crystal	symmetry	system	method	Ru Mössbauer isomer shift with respect to ruthenium metal [mm/s]	Ru quadrupole coupling constant [mm/s]	EFG Vzz (Ru) [×10²¹ V/m²]	EFG asymmetry parameter η at the Ru site
RuCaO3	R-3, #148	ruthenium-99 Mössbauer spectra	r2SCAN	-0.27	-1.35	-17.4	0.00
RuMnLiO6	C2, #5	ruthenium-99 Mössbauer spectra	r2SCAN	0.45	0.62	8.05	0.92